DFT results

Ta2SnTiO8 [I-42m] was studied in r2SCAN+rVV10, where its cell volume per atom equals 11.4 Å^3/atom.